Computed values

O5STe (space group P-1, No. 2) / r²SCAN+rVV10 / C45: 2.1 GPa / C46: -10.3 GPa / C56: -0.6 GPa
S6SrY5 (space group C2/m, No. 12) / r²SCAN / C46: 31.0 GPa
ClIn5Se5 (space group P2_1/m, No. 11) / r²SCAN+rVV10 / C11: 67.2 GPa / C12: 24.7 GPa / C13: 25.0 GPa / C22: 71.5 GPa / C23: 28.2 GPa / C33: 46.4 GPa
MgRh3Si7 (space group R-3c, No. 167) / r²SCAN / C11: 260 GPa / C12: 111 GPa / C13: 105 GPa / C33: 278 GPa / C44: 68.0 GPa / C14: -4.9 GPa
AgAu5Si (space group P4/mmm, No. 123) / r²SCAN / C11: 166 GPa / C12: 125 GPa / C13: 120 GPa / C33: 178 GPa / C44: 30.5 GPa / C66: 27.7 GPa
GaPtSc (space group P-62m, No. 189) / r²SCAN / C11: 219 GPa / C12: 106 GPa / C13: 116 GPa / C33: 144 GPa / C44: 59.3 GPa
Ba2O7Sb2 (space group Imma, No. 74) / r²SCAN / C44: 85.4 GPa / C55: 61.5 GPa / C66: 94.7 GPa
KBaMnO4 (space group Pnma) / r²SCAN+U / C44: 12.2 GPa / C55: 31.1 GPa / C66: 27.7 GPa
Ta2IrS6 (space group C2/m) / r²SCAN+rVV10 / C11: 43.5 GPa / C12: 15.0 GPa / C13: 15.3 GPa / C22: 180 GPa / C23: 37.5 GPa / C33: 151 GPa
Ba2N2Ni (space group I4/mmm, No. 139) / r²SCAN / C11: 103 GPa / C12: 38.3 GPa / C13: 43.8 GPa / C33: 128 GPa / C44: 16.6 GPa / C66: 39.2 GPa
Ir8Ni3 (space group C2/m, No. 12) / r²SCAN / C44: 210 GPa / C55: 159 GPa / C66: 211 GPa / C15: -34.4 GPa / C25: 1.8 GPa / C35: 46.0 GPa
Nb2PdS5 (space group C2/m, No. 12) / r²SCAN / C46: -1.0 GPa